DFT results

MgHfIrZn [F-43m, cubic] by r2SCAN → density of states at the Fermi level with spin-orbit coupling 0.52 per eV per atom, cohesive energy per atom with spin-orbit coupling (SOC) 4.44 eV/atom
VRh₃Pt₁₂ [P4/mmm, tetragonal] by r2SCAN → V 3d projected DOS at the Fermi level (states/eV per V atom) 1.58, Rh 4d projected DOS at the Fermi level (states/eV per Rh atom) 1.89, Pt 5d projected DOS at the Fermi level (states/eV per Pt atom) 1.13
NdAg₂Si₂ [I4/mmm, tetragonal] by r2SCAN → optical absorption per unit volume of a small spherical particle in water between 400 and 700 nm 16 μm²/μm³, optical absorption per unit volume of a small spherical particle in water between 700 and 1350 nm 6.6 μm²/μm³
W₅Mn [Cmmm, orthorhombic] by r2SCAN → occupation n_5d per W atom 5.0, occupied W 5d band center relative to the Fermi level -2.92 eV, occupation n_3d per Mn atom 5.7, occupied Mn 3d band center relative to the Fermi level -2.26 eV
MnRu₃ [Imm2, orthorhombic] by r2SCAN → calculated bandgap 0.00 eV
ZnCo2O4 [Fd-3m] by r2SCAN+U → mean Bader atomic volume of zinc 10.2 Å³, mean Bader atomic volume of cobalt 7.2 Å³, mean Bader atomic volume of oxygen 10.3 Å³
La₉Ga₄ [I4/m, tetragonal] by r2SCAN → heat of formation -0.46 eV/atom
fluoborite (Mg₃(BO₃)F₃) by r2SCAN → average Mg Bader charge 1.78 e, average B Bader charge 2.42 e, average O Bader charge -1.68 e, average F Bader charge -0.90 e